alpha-quartz SiO2 (space group P3221), Al on Si's site next to interstitial F, charge +1, spin 1/2, about C1 symmetry, nucleus: O with 2 Si at 1.59 to 1.63 Å, 2.62 Å from the atom with the most spin by PBEsol on HSE06 geometries (remark: a lower, rearranged state exists; HSE06, which gave the structure, may spread the hole too far) -> isotropic part of the ¹⁷O hyperfine tensor -0.18 MHz, b(¹⁷O) in A∥ = a + 2b -4.50 MHz, quadrupolar coupling constant χ of oxygen-17 -4.94 MHz, spin density integrated over the atom's Voronoi cell 0.027 electrons
monoclinic HfO2 (space group P21/c), iron substituting for hafnium (FeHf), charge -1, spin 5/2, about C1 symmetry, nucleus: O with 1 Fe at 1.97 Å and 2 Hf at 2.05 to 2.11 Å, 1.97 Å from the atom with the most spin by DD-PBE0 on HSE06 geometries -> isotropic part of the ¹⁷O hyperfine tensor -13.4 MHz, b(¹⁷O) in A∥ = a + 2b -2.46 MHz, quadrupolar coupling constant χ of oxygen-17 -2.16 MHz, spin density integrated over the atom's Voronoi cell 0.142 electrons